DFT results

compound; space group; theory; ρ [g/cc]; avg. NN distance r_NN [angstrom]; lattice constant a [angstrom]; lattice parameter b [angstrom]; unit-cell edge length c [angstrom]; conventional-cell β [°]
BInN2; No. 8; DFT (PBE); 6.167; 1.743; 11.18; 2.995; 5.513; 116.3